Computed values

Q: What does ωB97M-V//ωB97X-D3(BJ) give for the gas-phase dissociative ionization e⁻ + Hf(CF3)(NMe2)3 → Hf(NMe2)3⁺ + CF3 + 2 e⁻ (remark: not checked against measurements)?
A: The thermochemical threshold energy at 0 K is 9.14 eV.